Computed values

β-Ge3N4, O_N center (site 1 of 2), 1 in 16 / MACE-MPA-0 (machine-learned potential) / substitution energy -1.8 eV
In (001) surface (#229), 9.5 Å film / r2SCAN meta-GGA (remark: doubtful: it includes the strain energy of another functional's geometry) / γ_surf 0.4 J/m2 [lab value: In (phase not stated): mean surface energy = 0.674 J/m² (high temperature, printed temperature unit doubtful)]
WO2F2 (#26), 2D slab, 1 layer / rev-vdW-DF2 (remark: doubtful) / theoretical electronic band gap 2.1 eV
RuPtAuCu (110) surface (#25), 6.7 Å film / DFT (PBE) / electron work function 5.2 eV